First-principles data

| Formula | Space group | Functional | Bulk modulus K [GPa] | observed |
|---|---|---|---|---|
| monoclinic ZnSiO₃ pyroxene | - | r2SCAN | 87 | bulk modulus = 75 GPa (clinopyroxene HT-C2/c) |
| InGe₃Te | P3m1, #156 | r²SCAN+rVV10 | 33 | - |